Q: What does DFT-r2SCAN give for Pd on C's site in 4H-SiC (space group P63mc) (on the 2b site with 4 Si neighbours at a mean 1.88 Å)?
A: The r$_{min}$(Pd–Si), charge state q = +1 is 2.25 Å, the Pd off-site displacement, q = +1 is 0.41 Å, the r$_{min}$(Pd–Si), charge state q = 0 is 2.25 Å and the Pd off-site displacement, q = 0 is 0.47 Å.

Q: What does optB88-vdW//r2SCAN+rVV10 give for the reaction Ge-H* + PCl3 → Ge-Cl* + PHCl2 on dimerized Ge(100)-(2×1) surface saturated with one H atom per dimer atom (1.28 nm² cell) (remark: r2SCAN+rVV10 missed its lab check on barriers)?
A: The activation energy E$_a$ referenced to the adsorbed state is 0.97 eV and the TS energy relative to separated reactants is 0.56 eV.

Q: What does HSE06 (relaxed in HSE06) give for interstitial O in amorphous Ga-Zn-O with an Ga/Zn atomic ratio of 1/5 (at a site where it rests at charge 0 as a peroxide ion, with O bonded to Zn at 2.03 Å, Zn at 2.04 Å, and O bonded to Zn at 1.90 Å, Zn at 2.16 Å, Fermi level at the conduction band minimum, against ½O2) (remark: a learned potential made the glass; not checked against measurements, and a related check on crystals missed; one site in one model)?
A: The energy of formation for charge state 0 is 0.91 eV, the energy of formation for charge state -1 is -0.42 eV and the energy of formation for charge state -2 is -1.87 eV.

Task: estimate the harmonic transition-state theory on RPBE//rev-vdW-DF2 result for *AlFI → *AlI + *F on the Al/Rh-terminated RhAl(110) facet (remark: a pose with a barely broken bond is lower).
Answer: decadic logarithm of the forward rate coefficient in s⁻¹ at 200 °C 4.0, decadic logarithm of the forward rate coefficient in s⁻¹ at 300 °C 5.5 and decadic logarithm of the forward rate coefficient in s⁻¹ at 400 °C 6.5

Q: What does DFT-r2SCAN give for cubic Rh (elemental rhodium) (space group Fm-3m) (in shear on (111) along [11-2], other stresses relaxed)?
A: The strain along the plane normal under 1.4% shear is 0.0 %, the strain along the plane normal under 3.5% shear is 0.1 %, the strain along the plane normal under 7% shear is 0.4 %, the strain along the plane normal under 10.5% shear is 0.8 %, the strain along the plane normal under 12.2% shear is 1.1 % and the strain along the plane normal under 14% shear is 1.5 %.

Task: estimate the PBEsol on rescaled r2SCAN geometries result for a free-standing [110] NW (diameter 1.63 nm) of cubic CoSi$_2$ (cobalt disilicide) (space group Fm-3m) (63 atoms per repeat, as Co21Si42).
Answer: Fermi-level DOS per atom 0.414 states/(eV atom)

Task: estimate the ωB97M-V//ωB97X-D3(BJ) result for gaseous CoCp(CO)(N2) (name: carbonyl(cyclopentadienyl)(dinitrogen)cobalt) (remark: not checked against measurements; the double hybrid and the other functionals disagree; a ground state's spin is unsure; spin-contaminated; the ion is at best metastable).
Answer: adiabatic electron affinity (AEA) 0.64 eV

Task: estimate the rev-vdW-DF2 result for the reaction Ru(PhEt)(chd)* → Ru(cyclo[CH2CHCHCHCHCH])(PhEt)* + H* on Ru(0001) precovered with 7.5 NH per nm² (1.59 nm² cell, PhEt: ethylbenzene, chd: 1,3-cyclohexadiene) (remark: this method missed its lab check on clean surfaces' barriers; it binds differently on the clean surface).
Answer: change in transition-state energy from the clean surface, with both energies relative to the gas 0.60 eV

Task: estimate the optB88-vdW//rev-vdW-DF2 result for the Si-terminated (210) surface of HfSi (indexed with b < c < a) with a layer of adsorbed N atoms (1.07 nm² cell) (remark: not checked against measurements; the surface itself rearranges; at best metastable in rev-vdW-DF2; lies above a mixture of thinner and denser layers in rev-vdW-DF2).
Answer: average formation energy per adsorbate at a coverage of 12.2 nm⁻², relative to gas-phase N$_2$ -1.12 eV and average formation energy per adsorbate at a coverage of 13.1 nm⁻², relative to gas-phase N$_2$ -1.18 eV

Task: estimate the PBE0-D3(BJ)/SMD//B3LYP-D4 result for OH⁻-mediated Si–Ge bond scission in the SiGe model cluster Si(OH)$_3$-GeH$_3$ in water (3 further explicit waters, etchant at 1 mol/L, associative path) (remark: this method missed its lab check; the change with temperature is unreliable; ωB97M-V's barriers for Ge and SiGe are far above those from measured etch rates).
Answer: log10 of the pseudo-first-order Eyring rate constant per bond in s⁻¹ at 80 °C and 1 mol/L etchant 3.8

Task: estimate the RPBE result for tetragonal TaAl$_3$ (tantalum trialuminide) (space group I4/mmm) (D022 structure, in tension along [001], other stresses relaxed) (remark: past the first instability in r2SCAN).
Answer: tensile Cauchy stress σ at a strain of 17.5% 26.6 GPa, tensile Cauchy stress σ at a strain of 20% 27.6 GPa, tensile Cauchy stress σ at a strain of 22.5% 28.1 GPa, tensile Cauchy stress σ at a strain of 25% 28.2 GPa, tensile Cauchy stress σ at a strain of 27.5% 27.9 GPa and tensile Cauchy stress σ at a strain of 30% 27.3 GPa

Task: estimate the ωB97M-V//PBE0-D3(BJ) result for the gas-phase reaction Si(CH3)3(N(CH3)2) → Si(CH3)3(N(CH2)(CH3)) + H (remark: not checked against measurements).
Answer: enthalpy change for the reaction at 298 K 375.9 kJ mol⁻¹

Task: estimate the PBEsol ΔSCF on r2SCAN+rVV10 geometries result for a C atom (in C3H8N; bonded to 3 H and C) of the adsorbed product of the step Hf(NEtMe)4 → Hf(NEtMe)3* + NEtMe* on bare Si(100), with buckled dimers (p(2×2)) (coverage 0.85 per nm²) (remark: its lab check passed, but had no case like this; the product may have lower forms).
Answer: C 1s core-electron binding energy (CEBE) from the adsorbate-free substrate's vacuum level on a scale anchored to one measured line 289.81 eV

Task: estimate the LAK on r2SCAN geometries result for an In atom (bonded to 4 O; to 5 O without the defect; 3.75 Å from the defect) at interstitial H (charge -1; as a hydroxyl; nearest metals Ga at 2.4 Å, Zn at 2.5 Å, Ga at 3.1 Å, Ga at 3.6 Å and Zn at 3.6 Å) in InGaZnO$_4$ (amorphous, low density, 5.24 g/cm³) (remark: such values missed their lab check, which had only other elements; a learned potential made the glass; it may ionize in a larger cell; metals trap two of the electrons, and in HSE06 such forms are almost never as stable as charge +1; includes a lasting rearrangement of the glass).
Answer: QCC C_Q for In-115 -263 MHz

Q: What does DFT-r2SCAN give for hexagonal AlN (aluminium nitride) (space group P6$_3$mc) (wurtzite structure, in tension along [2-1-10], other stresses relaxed)?
A: The ΔV/V$_0$ at 1% tensile strain is 0.5 %, the ΔV/V$_0$ at 2.5% tensile strain is 1.2 %, the ΔV/V$_0$ at 5% tensile strain is 2.3 %, the ΔV/V$_0$ at 7.5% tensile strain is 3.2 %, the ΔV/V$_0$ at 10% tensile strain is 3.9 % and the ΔV/V$_0$ at 12.5% tensile strain is 4.3 %.

Q: What does transition-state theory on r2SCAN-D4//PBE0-D3(BJ) give for the gas-phase reaction Zr(NHtBu)(NMe2)3 → Zr(NH2)(NMe2)3 + Me2C=CH2 (remark: not checked against measurements)?
A: The base-10 logarithm of the high-pressure limiting rate constant (in s⁻¹) at 200 °C is -17.0, the base-10 logarithm of the high-pressure limiting rate constant (in s⁻¹) at 300 °C is -11.7 and the base-10 logarithm of the high-pressure limiting rate constant (in s⁻¹) at 400 °C is -8.0.

Task: estimate the LAK on r2SCAN geometries result for an In atom (bonded to 6 O; 3.71 Å from the defect) at interstitial H (charge -1; as H on metal; nearest metals In at 1.8 Å, In at 2.0 Å, In at 2.2 Å, In at 3.0 Å and In at 3.4 Å) in amorphous-phase In$_2$O$_3$ (remark: such values missed their lab check, which had only other elements; a learned potential made the glass; usually not the lowest form at this charge; includes a lasting rearrangement of the glass).
Answer: QCC C_Q for In-115 119 MHz

Q: What does DFT-r2SCAN give for the hydrogen interstitial (H$_{i}$) in wurtzite gallium mononitride (space group P6$_3$mc) (in the lowest form on its migration path) (remark: a rival form or path lies close; not checked against measurements)?
A: The relaxation volume in charge state +1 with the Fermi level at the valence band maximum is 7.1 Å^3 and the relaxation volume of the defect with charge +1, electron chemical potential at the CBM is 12.8 Å^3.

Q: What does r2SCAN + transition-state theory with a kT/h prefactor give for an O vacancy near the interface of amorphous Al2O3 on amorphous InGa3Zn2O8 (1.7 Å into the amorphous InGa3Zn2O8 from interface 2, total charge +2, reaction: H in the O vacancy + H on a nearby anion → the vacancy + H2) (remark: one path at one site in one model; may include a change elsewhere in the stack; not checked against measurements)?
A: The log10 k_−1 (k_−1 in s⁻¹, reverse step, ZPE-corrected) at 125 °C is 0.6 and the log10 k_−1 (k_−1 in s⁻¹, reverse step, ZPE-corrected) at 400 °C is 5.8.

Task: estimate the LAK + Landauer transport result for the (023) twin boundary in C54 TiSi$_2$ (with a the shortest axis and c the longest) (remark: the same calculation in r2SCAN missed its lab check on pure metals' clean boundaries).
Answer: area-specific resistance 2.01 fΩ m², electron reflection coefficient R (mean) 54.8 % and Landauer conductance per unit area 0.2721 ×10¹⁵ S/m²

Q: What does harmonic transition-state theory on optB88-vdW//rev-vdW-DF2 give for the reaction Mo((CH3)3CN)2(N(CH3)2)2* → Mo((CH3)3CN)2(CH3NCH2)(N(CH3)2)* + H* on Mo(110) precovered with 1.7 N(CH3)2 per nm² (1.75 nm² cell) (remark: the same calculation in rev-vdW-DF2 missed its lab check on clean surfaces' barriers; may be too fast, as any rise to the separated fragments isn't counted)?
A: The decadic logarithm of the forward rate coefficient in s⁻¹ at 200 °C is 7.2, the decadic logarithm of the forward rate coefficient in s⁻¹ at 300 °C is 8.2, the decadic logarithm of the forward rate coefficient in s⁻¹ at 400 °C is 8.9 and the log10 of the unblocked reaction probability per gas-surface encounter at 300 °C (no blocking by the layer) is 0.0.

Task: estimate the r2SCAN+SOC result for bcc columbium (r2SCAN structure).
Answer: average carrier speed at the Fermi level 6.92 ×10⁵ m/s

Q: What does DFT-r2SCAN give for an iron-for-indium substitution (FeIn) in zinc-blende indium monophosphide (space group F-43m) (net spin 5 μB at charge 0 and 4 μB at charge -1) (remark: this level is far from its measurements)?
A: The generalized coordinate change ΔQ, charge states 0/-1 is 1.25 amu^½ Å and the maximum atomic displacement between charge states 0 and -1 is 0.03 Å.

Q: What does transition-state theory on r2SCAN+rVV10 (no better than guessing on published processes) give for the initial uptake of Mo(CO)6 after the inhibitor acetylacetone (enol) (100 Pa; a layer with a one-molecule gap in each cell wherever it stays) on bare Mo(110) versus amorphous SiO2 with 4.1 OH per nm² (precursor at 10 Pa) (remark: this method missed its lab check on sticking probabilities; first steps on ideal surfaces, not a film's selectivity; one patch of a glass that a learned potential made; the slab has a lower form; this approach missed its lab check on selectivity; uptake on Mo(110) is rough)?
A: The orders of magnitude by which uptake on Mo(110) is faster than on SiO$_2$ at 150 °C is 9.9, the orders of magnitude by which uptake on Mo(110) is faster than on SiO$_2$ at 250 °C is 8.8 and the orders of magnitude by which uptake on Mo(110) is faster than on SiO$_2$ at 350 °C is 7.9.

Q: What does PBEsol ΔSCF on r2SCAN geometries give for an O atom (bonded to 4 Hf at 2.06 to 2.33 Å; 3.9 Å into the monoclinic HfO2(001) from the electrode's outer plane) in a stack of Ti$_3$AlC–monoclinic HfO$_2$–Ti$_3$AlC junction with all three layers (001)-oriented (remark: atoms' shifts narrowly missed their lab check; one small model of the interface; the stack's own moments are left out; the shift's zero is unsure by a few tenths of an eV)?
A: The O 1s binding energy shift relative to the average in monoclinic HfO$_2$(001) at 3 to 5.5 Å from the metal is 0.16 eV, the O 1s binding energy shift due to initial-state effects, relative to the line averaged over the region of monoclinic HfO$_2$(001) lying 3 to 5.5 Å from the metal is 0.25 eV and the O 1s core-level shift (CLS), final-state part only, relative to the mean BE 3–5.5 Å from the metal in the monoclinic HfO$_2$(001) layer is -0.09 eV.

Task: estimate the optB88-vdW//r2SCAN+rVV10 result for the reaction HfCl4 → HfCl3* + Cl* at a full inhibitor layer of 1,2-ethanedithiol (bound by ethanedithiol → C2H4* + 2 S* + H2; 2.0 per nm²) on clean W(110) surface (1.48 nm² cell) (remark: not checked against measurements; the inhibitors move aside, over an unknown barrier).
Answer: E(adsorbed products) − E(separated reactants) -0.92 eV

Q: What does r2SCAN-D4//rev-vdW-DF2 give for GeF$_4$ as a crystalline solid (molecular crystal, space group I-43m, 1 formula unit per primitive cell) (remark: the same calculation in rev-vdW-DF2 missed its lab check on differences between like compounds)?
A: The sublimation energy at 0 K without ZPE is 49.4 kJ mol⁻¹, the molar sublimation enthalpy Δ_subH_m(298 K) is 44.5 kJ mol⁻¹ and the van der Waals (D4) contribution to the static-lattice sublimation energy is 16.1 kJ mol⁻¹.

Task: estimate the optB88-vdW//rev-vdW-DF2 result for the reaction Al(N(CH3)2)2(EtCp)* → Al(N(CH3)2)2* + (EtCp)* on Al/Ir-terminated IrAl(110) (remark: the same calculation in rev-vdW-DF2 missed its lab check).
Answer: reaction barrier measured from the adsorbed reactant 0.62 eV and apparent activation energy relative to the gas-phase reactant -2.74 eV

Task: estimate the ωB97X-D3(BJ) result for gaseous AlMe(Me-amd)⁻ (singlet, anion of: (N,N'-dimethylacetamidinato)(methyl)aluminium).
Answer: center–ligand internuclear distance R(Al–C) 2.043 Å, center–ligand internuclear distance R(Al–N) 2.062 Å, θ(C–Al–N) 99 ° and angle subtended at Al by two N atoms 64 °

Q: What does DFT-PBEsol give for a rutile TiO$_2$ supercell (8 formula units) containing 2 oxygen vacancies and 2 Sr substituting for Ti (lowest arrangement found, stress-free, space group P1, the ideal rutile cell's axes a ≤ b, single domain at 0 K and fixed strain) (remark: the same calculation in r2SCAN+rVV10 missed its lab check; the rutile cell is probably only metastable; the rutile cell is partly reconstructed; functionals give different forms of the rutile cell; undoped rutile TiO2 comes out much too soft)?
A: The relative permittivity ε$_r$ in the c direction from the D–E chord between ±1 MV/cm is 23.7, the c-axis induced polarization at E = 1 MV/cm is 2.01 μC/cm2 and the c-axis energy storage density (ESD) at 1 MV/cm is 1.00 J/cm³.

Task: estimate the r2SCAN on HSE06 geometries result for an oxygen divacancy (VO–VO) in C-type yttrium sesquioxide (charge -1, spin 1/2, about C2 symmetry, nucleus: Y with 4 O at 2.31 to 2.34 Å, with the most spin) (remark: hardly checked against measurements for such a metal; the orbital term is left out, and may be large; the isotropic part lacks core polarization).
Answer: isotropic hyperfine constant a of yttrium-89 -31.6 MHz and ⁸⁹Y dipolar hyperfine coupling constant T (A∥ = A$_{iso}$ + 2T) -3.95 MHz

Task: estimate the harmonic transition-state theory on rev-vdW-DF2 result for the reaction Al(iPr-amd)(C2H5)* → Al(iPr-amd)* + C2H5* on Al/Ni-terminated NiAl(110) (iPr-amd: N,N'-diisopropylacetamidinate) (remark: this method missed its lab check on barriers).
Answer: decadic logarithm of the forward rate coefficient in s⁻¹ at 200 °C 7.1, decadic logarithm of the forward rate coefficient in s⁻¹ at 300 °C 8.3, decadic logarithm of the forward rate coefficient in s⁻¹ at 400 °C 9.1 and log10 of the site-normalized backward rate constant in s⁻¹ at unit coverages, 300 °C 9.5